Compound  Case  Functional  Remark  Result
the reaction N2H4* → NH2NH* + H* on Ru(0001) precovered with 1.3 (EtCp) per nm²  1.59 nm² cell  rev-vdW-DF2  this method missed its lab check on clean surfaces' barriers  activation energy (E_a) relative to the adsorbed reactant state 0.89 eV; reverse E_a relative to isolated adsorbed products 1.62 eV
reaction MoH(cyclo[CCHCHCHCH])(CO)3* → MoH(CO)3* + cyclo[CCHCHCHCH]* on Mo(110)  -  optB88-vdW//rev-vdW-DF2  the same calculation in rev-vdW-DF2 missed its lab check; the barrier may be far too high, as the path may not begin at the reactant's lowest pose  activation energy (E_a) relative to the adsorbed reactant state 0.70 eV